PBE+D3(BJ) gives Nb3 S4 Se4 V1 (P-3m1) (biaxially strained by +2% in the (0001) plane, cell otherwise fixed) a computed band gap E<sub>g</sub> of 0.00 eV.